HSE12s gives monoclinic WAlO4 in C2/m, no. 12 a theoretical largest spacing between adjacent energy levels near the Fermi level of 2.417 eV and a theoretical highest occupied to lowest unoccupied eigenvalue gap of 2.417 eV. hybrid DFT (HSE06) predicts that the monoclinic AgFeO2(001) surface in C2/c, no. 15 (9.9 Å thick layer) (remark: doubtful: the run may have ended in a false, metastable or unconverged electronic or spin state) has a net magnetization of 0.50 Bohr magnetons per atom. DFT-PBEsol gives trigonal BaIrPdO6 in P312, no. 149 a ΔH_f of -1.17 eV atom⁻¹. DFT (LDA) predicts that a titanium substitutional on indium (site 1 of 4) in triclinic In4Ga2PAs5 in P1, no. 1 (1 of 12 replaced) (remark: doubtful: the moment doesn't fit the electron count, so bands are partly filled on this k-mesh) has a total magnetization of the cell of 0.889 Bohr magnetons and a largest on-site spin moment of 0.880 Bohr magnetons. PBEsol+DMFT gives the neutral manganese vacancy in orthorhombic Sr2MnGaO5 in Ima2, no. 46 (36 atoms/cell) a largest long-lived d-shell local moment in the paramagnetic state of 2.953 Bohr magnetons and a largest instantaneous d-shell magnetic moment of 3.148 Bohr magnetons. r2SCAN+D3(BJ)+SOC gives a 2D sheet of monoclinic TaSn3S2Se6 in P2/m, no. 10 (thickness of 2 layers) (remark: doubtful) an E_vac − E_F of 5.45 eV. DFT (LDA) predicts that orthorhombic Mg3ZnSn2O8 in Imm2, no. 44 has a theoretical largest spacing between adjacent energy levels near the Fermi level of 2.211 eV and a theoretical highest occupied to lowest unoccupied eigenvalue gap of 2.211 eV. DFT-PBEsol predicts that a nickel substitutional on lithium (site 1 of 3) in monoclinic Li5ReO6 in C2/m, no. 12 (1 of 20 replaced) has a total magnetization of the cell of 1 Bohr magnetons and a largest on-site spin moment of 1.388 Bohr magnetons. HISS gives the monoclinic Pb3CdSeTe3(010) surface in Cm, no. 8 (11.0 Å thick layer) a theoretical E_g of 1.14 eV. SCAN+rVV10 predicts that an aluminum substitutional on lead (site 2 of 2) in monoclinic Pb4CdTe5 in C2/m, no. 12 (1 of 12 replaced) (remark: doubtful: it includes the strain energy of another functional's geometry) has a ΔE_sub of 0.59 eV. DFT (r2SCAN) predicts that orthorhombic BaAl2S4 in Cccm, no. 66 has an average volume per atom of 25.7 Å³/atom. hybrid DFT (HSE06) predicts that the monoclinic TaNb2W8(100) surface in C2/m, no. 12 (7.8 Å thick layer) (remark: doubtful: it includes the strain energy of another functional's geometry) has a surface energy per unit area of 3.67 J/m^2.